First-principles data

[LDA] Pb2TiHfO6 (space group Pmm2), -3% biaxial strain in the (001) plane (remark: doubtful): me* = 1.00 m_e